Simulation summary

near-interfacial V_O in an amorphous HfO2/In2O3 bilayer, both layers amorphous, 6.5 Å into the amorphous In2O3 from interface 1, total charge 0, reaction: the O vacancy + H2 → 2 H on its cations; HSE (remark: one path at one site in one model; an end point may not be fully relaxed; the path dips below its end; not checked against measurements); FS energy referenced to the separated reactants, neutral site and gas-phase H2: 0.51 eV
O vacancy near the interface of orthorhombic Hf0.5Zr0.5O2(100) on amorphous SiO2, 0.7 Å into the orthorhombic Hf0.5Zr0.5O2 from interface 1, total charge 0, reaction: the O vacancy + H2 → 2 H on its cations; r²SCAN (remark: one path at one site in one model; the H2 is bound to the site; not checked against measurements); FS energy referenced to the separated reactants, neutral site and gas-phase H2: -1.37 eV
near-interfacial V_O in an amorphous Al2O3/InGaZnO4 bilayer, both layers amorphous, 2.0 Å into the amorphous Al2O3 from interface 2, total charge 0, reaction: the O vacancy + H2 → 2 H on its cations; r2SCAN+rVV10 (remark: one path at one site in one model; may include a change elsewhere in the stack; not checked against measurements); FS energy referenced to the separated reactants, neutral site and gas-phase H2: -0.46 eV
O vacancy near the interface of monoclinic HfO2(001) on amorphous SiO2, 1.5 Å into the monoclinic HfO2 from interface 1, total charge 0, reaction: the O vacancy + H2 → 2 H on its cations; r²SCAN (remark: one path at one site in one model; the H2 is bound to the site; not checked against measurements); FS energy referenced to the separated reactants, neutral site and gas-phase H2: -1.54 eV
near-interfacial V_O in an amorphous HfO2/InGa3Zn2O8 bilayer, both layers amorphous, 0.2 Å into the amorphous HfO2 from interface 1, total charge 0, reaction: the O vacancy + H2 → 2 H on its cations; r2SCAN+rVV10 (remark: one path at one site in one model; the products have a lower arrangement; not checked against measurements); FS energy referenced to the separated reactants, neutral site and gas-phase H2: 0.28 eV
near-interfacial O vacancy in the am-Al2O3/ZnO(11-20) heterostructure, 0.5 Å into the amorphous Al2O3 from interface 1, total charge 0, reaction: the O vacancy + H2 → 2 H on its cations; HSE (remark: one path at one site in one model; the products have a lower arrangement; not checked against measurements); FS energy referenced to the separated reactants, neutral site and gas-phase H2: 0.00 eV
near-interfacial V_O in an amorphous HfO2/Al2O3 bilayer, both layers amorphous, 5.5 Å into the amorphous HfO2 from interface 1, total charge 0, reaction: the O vacancy + H2 → 2 H on its cations; r2SCAN+rVV10 (remark: one path at one site in one model; may include a change elsewhere in the stack; not checked against measurements); FS energy referenced to the separated reactants, neutral site and gas-phase H2: -1.54 eV
near-interfacial V_O in an amorphous Al2O3/In3GaZn2O8 bilayer, both layers amorphous, 6.7 Å into the amorphous In3GaZn2O8 from interface 2, total charge 0, reaction: the O vacancy + H2 → 2 H on its cations; HSE (remark: one path at one site in one model; an end point may not be fully relaxed; may include a change elsewhere in the stack; the path dips below its end; not checked against measurements); FS energy referenced to the separated reactants, neutral site and gas-phase H2: 1.74 eV